Calculated properties

Ti₄CO₅ (space group C2/m, #12) by DFT-PBEsol => shear modulus μ 85 GPa, modulus of elasticity in tension 213 GPa
Y₄Ir₇Ga₆ (space group Im3̄m, #229) by DFT (r2SCAN) => shear modulus μ 76 GPa, modulus of elasticity in tension 197 GPa